Computed values

Crystal  Space group  Theory  Volume [Å³/atom]
Au<sub>8</sub>NbO<sub>4</sub>(AsO<sub>4</sub>)<sub>7</sub>  C2  r²SCAN  15.7